Compound; Symmetry; System; Method; Binding energy (positive if they attract) (Fermi level at mid-gap) [eV]; Binding energy (positive if they attract) (Fermi level at the conduction band's bottom) [eV]; Binding energy (positive if they attract) (between neutral defects) [eV]
monoclinic HfO2; P21/c; La on Hf's site next to Nb on Hf's site; HSE06; 0.38; -0.11; 3.40